Simulation summary

formula; symmetry; case; theory; remark; result
Mo6SbS8; R-3; r2SCAN structure; r2SCAN + spin-orbit coupling; -; "G/A (ballistic) across (0001) 0.230 ×10¹⁵ S/m²; G/A (ballistic) across (101̄0) 0.126 ×10¹⁵ S/m²; G/A (ballistic) across (112̄0) 0.124 ×10¹⁵ S/m²; G/A (ballistic) across (101̄1) 0.169 ×10¹⁵ S/m²"
P1 Ru1 Ti1; P6̄2m, hexagonal; after r2SCAN structural relaxation; LAK; -; "G/A (ballistic) across (0001) 0.707 ×10¹⁵ S/m²; G/A (ballistic) across (101̄0) 0.326 ×10¹⁵ S/m²; G/A (ballistic) across (112̄0) 0.324 ×10¹⁵ S/m²; G/A (ballistic) across (101̄1) 0.628 ×10¹⁵ S/m²"
B2 LiAg; -; -; TASK; not checked against measurements; "G/A (ballistic) across (001) 0.738 ×10¹⁵ S/m²; G/A (ballistic) across (110) 0.718 ×10¹⁵ S/m²; G/A (ballistic) across (111) 0.768 ×10¹⁵ S/m²; direction-averaged specific Sharvin conductance 0.740 ×10¹⁵ S/m²"
Ge3 Li1 Sr2; Fmmm, orthorhombic; structure optimized with r2SCAN, axes chosen so that c > b > a; DFT-r2SCAN; -; G/A (ballistic) across (111) 0.0856 ×10¹⁵ S/m²
Ca1 Cd1 Pd1; Pnma, orthorhombic; at the r2SCAN equilibrium geometry, lattice constants ordered b < a < c; DFT-r2SCAN; -; G/A (ballistic) across (111) 0.502 ×10¹⁵ S/m²
Ag2 Ge1 Li1; Fm3̄m, cubic; -; DFT-r2SCAN; not checked against measurements; "G/A (ballistic) across (001) 0.640 ×10¹⁵ S/m²; G/A (ballistic) across (110) 0.634 ×10¹⁵ S/m²; G/A (ballistic) across (111) 0.641 ×10¹⁵ S/m²; direction-averaged specific Sharvin conductance 0.637 ×10¹⁵ S/m²"
GaNb4S8; F-43m; r2SCAN structure; DFT-r2SCAN; -; "G/A (ballistic) across (001) 0.180 ×10¹⁵ S/m²; G/A (ballistic) across (110) 0.168 ×10¹⁵ S/m²; G/A (ballistic) across (111) 0.163 ×10¹⁵ S/m²"
Ge3 La2 Li2; Cmcm, orthorhombic; after r2SCAN structural relaxation, unit cell with a < c < b; LAK; -; "G/A (ballistic) across (001) 0.111 ×10¹⁵ S/m²; G/A (ballistic) across (100) 0.108 ×10¹⁵ S/m²; G/A (ballistic) across (010) 0.0556 ×10¹⁵ S/m²; G/A (ballistic) across (110) 0.107 ×10¹⁵ S/m²; G/A (ballistic) across (101) 0.111 ×10¹⁵ S/m²; G/A (ballistic) across (011) 0.107 ×10¹⁵ S/m²"
CrB-type SrSi; Cmcm; r2SCAN structure, axes c < a < b; DFT-PBEsol; -; G/A (ballistic) across (111) 0.237 ×10¹⁵ S/m²
SrNi12B6; R-3m; r2SCAN structure; DFT-r2SCAN; -; "G/A (ballistic) across (0001) 0.531 ×10¹⁵ S/m²; G/A (ballistic) across (101̄0) 0.526 ×10¹⁵ S/m²; G/A (ballistic) across (112̄0) 0.515 ×10¹⁵ S/m²; G/A (ballistic) across (101̄1) 0.522 ×10¹⁵ S/m²"
CrB4; Immm; r2SCAN structure, axes a < b < c; DFT-r2SCAN; the lattice has imaginary phonons at 295 K in one or more functionals; G/A (ballistic) across (111) 0.170 ×10¹⁵ S/m²
Mo1 P1; P6̄m2, hexagonal; -; DFT-HSE06; not checked against measurements; "G/A (ballistic) across (0001) 0.704 ×10¹⁵ S/m²; G/A (ballistic) across (101̄0) 0.580 ×10¹⁵ S/m²; G/A (ballistic) across (112̄0) 0.584 ×10¹⁵ S/m²; G/A (ballistic) across (101̄1) 0.657 ×10¹⁵ S/m²; direction-averaged specific Sharvin conductance 0.635 ×10¹⁵ S/m²"
PdCd; P4/mmm; r2SCAN structure; DFT-r2SCAN; -; "G/A (ballistic) across (001) 0.814 ×10¹⁵ S/m²; G/A (ballistic) across (100) 0.607 ×10¹⁵ S/m²; G/A (ballistic) across (110) 0.518 ×10¹⁵ S/m²; G/A (ballistic) across (101) 0.635 ×10¹⁵ S/m²; G/A (ballistic) across (111) 0.613 ×10¹⁵ S/m²"
C15 HfNi₂; -; after r2SCAN structural relaxation; LAK; -; "G/A (ballistic) across (001) 0.397 ×10¹⁵ S/m²; G/A (ballistic) across (110) 0.414 ×10¹⁵ S/m²; G/A (ballistic) across (111) 0.429 ×10¹⁵ S/m²"
Ca1 In2; P6₃/mmc, hexagonal; after r2SCAN structural relaxation; DFT-HSE06; -; "G/A (ballistic) across (0001) 0.0700 ×10¹⁵ S/m²; G/A (ballistic) across (101̄0) 0.116 ×10¹⁵ S/m²; G/A (ballistic) across (112̄0) 0.118 ×10¹⁵ S/m²; G/A (ballistic) across (101̄1) 0.109 ×10¹⁵ S/m²"
CsCl-type LaIn; Pm3̄m, cubic; after r2SCAN structural relaxation; DFT-HSE06; the lattice has imaginary phonons at 295 K in one or more functionals; "G/A (ballistic) across (001) 0.209 ×10¹⁵ S/m²; G/A (ballistic) across (110) 0.213 ×10¹⁵ S/m²; G/A (ballistic) across (111) 0.211 ×10¹⁵ S/m²"
Au3Zn; Cmce; r2SCAN structure, axes c < b < a; LAK; -; G/A (ballistic) across (111) 0.457 ×10¹⁵ S/m²
C15 LaRh₂; Fd3̄m, cubic; after r2SCAN structural relaxation; DFT-r2SCAN; -; "G/A (ballistic) across (001) 0.436 ×10¹⁵ S/m²; G/A (ballistic) across (110) 0.411 ×10¹⁵ S/m²; G/A (ballistic) across (111) 0.408 ×10¹⁵ S/m²"
HfCuGe2; P4/nmm; r2SCAN structure; DFT-r2SCAN; -; "G/A (ballistic) across (001) 0.412 ×10¹⁵ S/m²; G/A (ballistic) across (100) 0.616 ×10¹⁵ S/m²; G/A (ballistic) across (110) 0.563 ×10¹⁵ S/m²; G/A (ballistic) across (101) 0.597 ×10¹⁵ S/m²; G/A (ballistic) across (111) 0.561 ×10¹⁵ S/m²"
Cu1 Ge1 Zr1; Pnma, orthorhombic; at the r2SCAN equilibrium geometry, lattice constants ordered b < a < c; DFT-PBEsol; -; G/A (ballistic) across (111) 0.357 ×10¹⁵ S/m²
TaIrTe4; Pmn21; r2SCAN structure, axes a < b < c; DFT-r2SCAN; "without dispersion, so weakly bound layers or chains may lie too far apart; its Fermi surface is small, so slight doping could change this greatly"; G/A (ballistic) across (111) 0.0587 ×10¹⁵ S/m²
La1 Ru1 Si1; P4/nmm, tetragonal; after r2SCAN structural relaxation; r2SCAN + spin-orbit coupling; -; "G/A (ballistic) across (001) 0.518 ×10¹⁵ S/m²; G/A (ballistic) across (100) 0.415 ×10¹⁵ S/m²; G/A (ballistic) across (110) 0.429 ×10¹⁵ S/m²; G/A (ballistic) across (101) 0.484 ×10¹⁵ S/m²; G/A (ballistic) across (111) 0.463 ×10¹⁵ S/m²"
Zr3Al4C6; R-3m; r2SCAN structure; r2SCAN + spin-orbit coupling; -; "G/A (ballistic) across (0001) 0.0727 ×10¹⁵ S/m²; G/A (ballistic) across (101̄0) 0.243 ×10¹⁵ S/m²; G/A (ballistic) across (112̄0) 0.248 ×10¹⁵ S/m²; G/A (ballistic) across (101̄1) 0.242 ×10¹⁵ S/m²"
fluorite-type AuGa₂; -; -; RPBE; not checked against measurements; "G/A (ballistic) across (001) 0.684 ×10¹⁵ S/m²; G/A (ballistic) across (110) 0.717 ×10¹⁵ S/m²; G/A (ballistic) across (111) 0.740 ×10¹⁵ S/m²; direction-averaged specific Sharvin conductance 0.715 ×10¹⁵ S/m²"